Benchmark for Li2HfO3 (C2/c)

Formation energy
- calculated, r2SCAN+rVV10: -3.044 eV/atom
- calculated, r2SCAN0: -3.049 eV/atom
- calculated, the RPA on formation and cohesion (on r2SCAN's orbitals): -3.02 eV/atom
- calculated, DFT-HSE06: -2.872 eV/atom
- calculated, DFT-PBEsol: -2.913 eV/atom
- calculated, DFT-PBE: -2.767 eV/atom
- calculated, MACE-MPA-0 (machine-learned potential): -2.957 eV/atom
- calculated, DFT-r2SCAN: -3.007 eV/atom
- lab: -1774 kJ/mol, or -3.0644 eV/atom (formation enthalpy, monoclinic, 298 K)